[HSE06] Ca3Cu2O4Br2 (space group I4/mmm): electronic permittivity = 4.21, refractive index = 2.05, birefringence = 0.200, reflectance below the gap = 0.119, electronic polarisability = 21.3 Å³ per formula unit
[r²SCAN] LiCaSb (space group Pnma), at 300 K: frequency below which heat is carried (50%) = 52 cm-1, frequency below which heat is carried (90%) = 102 cm-1
[r2SCAN+SOC] triclinic FeP3 (space group P-1) (remark: The undoped crystal's own electrons and holes change the coefficient by 10 μV/K or more up to 10¹⁸ per cm³ at 600 K and up to 10¹⁹ at 900 K, and the second set's often at heavier doping and lower temperature too. Those values, of which some even have their sign reversed, hang on the gap, and on giving electrons and holes the same relaxation time. r2SCAN usually makes a gap too narrow): undoped Seebeck coefficient (best conducting, 600 K) = -99 μV/K, undoped Seebeck coefficient (best conducting, 900 K) = -94 μV/K, undoped Seebeck coefficient (second, 600 K) = -383 μV/K, undoped Seebeck coefficient (second, 900 K) = -221 μV/K, undoped Seebeck coefficient (third, 600 K) = -271 μV/K, undoped Seebeck coefficient (third, 900 K) = -61 μV/K
[r2SCAN+rVV10] monoclinic AgBiSnS3 (space group P21/m) (remark: without LO-TO splitting): top optical phonon = 279 cm⁻¹
[r2SCAN+rVV10 and r2SCAN] monoclinic KPrSiSe4 (space group P21): elastic constant (C44) = 10.6 GPa, elastic constant (C55) = 14.1 GPa, elastic constant (C66) = 14.0 GPa, elastic constant (C15) = -9.6 GPa, elastic constant (C25) = 0.7 GPa, elastic constant (C35) = 1.7 GPa
[r2SCAN+U] monoclinic La2CoInO6 (space group P21/c), for T = 600 K: lattice thermal conductivity = 2.3 W/(m K), isotopically pure lattice thermal conductivity = 2.3 W/(m K), lattice thermal conductivity in 100 nm grains = 2.0 W/(m K), lattice thermal diffusivity = 0.75 mm²/s, isochoric heat capacity = 3.12 MJ/(m³ K), heat capacity weighted anharmonic linewidth percent of frequency = 5.5
[r²SCAN] cubic potassium hydride (space group Fm-3m), for T = 300 K: frequency below which heat is carried in 100 nm grains (50%) = 88 cm-1, frequency below which heat is carried in 100 nm grains (90%) = 120 cm-1
[HSE06+SOC] SrTiGeO5 (space group P21/c), holes: highest power factor over relaxation time (300 K) = 19 ×10¹⁰ W/(m K² s), highest power factor over relaxation time (600 K) = 29 ×10¹⁰ W/(m K² s), highest power factor over relaxation time (900 K) = 29 ×10¹⁰ W/(m K² s)
[r²SCAN] hexagonal Zr5Ge3 (space group P63/mcm): rms displacement at 298 K (Zr, c) = 0.069 Å, rms displacement at 298 K (Zr, perpendicular to c) = 0.064 Å, rms displacement at 298 K (Ge, c) = 0.078 Å, rms displacement at 298 K (Ge, perpendicular to c) = 0.065 Å
[r2SCAN+SOC] triclinic C10H16O10Zn (space group P-1), mobile electrons: Seebeck coefficient at 600 K (doping 1e+18 per cm³) = -707 μV/K, Seebeck coefficient at 600 K (doping 1e+19 per cm³) = -509 μV/K, Seebeck coefficient at 600 K (doping 1e+20 per cm³) = -311 μV/K, Seebeck coefficient at 600 K (doping 1e+21 per cm³) = -113 μV/K
[r2SCAN+SOC] tetragonal CuHg2AlS4 (space group I-4) (remark: The undoped crystal's own electrons and holes change the coefficient by 10 μV/K or more up to 10¹⁹ per cm³ at 600 K and up to 10²⁰ at 900 K, and the second set's often at heavier doping and lower temperature too. Those values, of which some even have their sign reversed, hang on the gap, and on giving electrons and holes the same relaxation time. r2SCAN usually makes a gap too narrow. HSE06 gives these bands a gap of 1.33 eV): undoped conductivity over relaxation time (a, 300 K) = 0.00020 ×10¹⁸ per Ω m s, undoped conductivity over relaxation time (a, 600 K) = 0.065 ×10¹⁸ per Ω m s, undoped conductivity over relaxation time (a, 900 K) = 0.56 ×10¹⁸ per Ω m s, undoped conductivity over relaxation time (c, 300 K) = 0.00016 ×10¹⁸ per Ω m s, undoped conductivity over relaxation time (c, 600 K) = 0.053 ×10¹⁸ per Ω m s, undoped conductivity over relaxation time (c, 900 K) = 0.45 ×10¹⁸ per Ω m s
[r²SCAN] orthorhombic RbLiHfS3 (space group Cmcm) (remark: without LO-TO splitting): top optical phonon = 518 cm⁻¹
[r²SCAN] rhombohedral Ba3Sc4O9 (space group R-3), for T = 300 K: cubic forces at classical thermal displacements percent of harmonic = 13, four phonon percent of heat carrying phonons scattering = 13, tunnelling percent of conductivity = 26
[r2SCAN+SOC] trigonal ordered CdTe0.8Se0.2 (space group P3m1) (remark: The undoped crystal's own electrons and holes change the coefficient by 10 μV/K or more up to 10¹⁹ per cm³ at 900 K, and the second set's often at heavier doping and lower temperature too. Those values hang on the gap, and on giving electrons and holes the same relaxation time. r2SCAN usually makes a gap too narrow. HSE06 gives these bands a gap of 0.89 eV): undoped conductivity over relaxation time (a, 300 K) = 1.7e-05 ×10¹⁸ per Ω m s, undoped conductivity over relaxation time (a, 600 K) = 0.0098 ×10¹⁸ per Ω m s, undoped conductivity over relaxation time (a, 900 K) = 0.11 ×10¹⁸ per Ω m s
[r²SCAN] tetragonal La2Zr2O5S2 (space group I4/mmm): vibrational free energy (50 K) = 53 meV/atom, vibrational free energy (100 K) = 51 meV/atom, vibrational free energy (200 K) = 39 meV/atom, vibrational free energy (298 K) = 19 meV/atom, vibrational free energy (600 K) = -83 meV/atom, vibrational free energy (1000 K) = -274 meV/atom
[HSE06+SOC] tetragonal Ba3Hf2O7 (space group I4/mmm), mobile electrons: highest power factor over relaxation time (with a coefficient of at least 100 microvolt per K, 300 K) = 9.9 ×10¹⁰ W/(m K² s)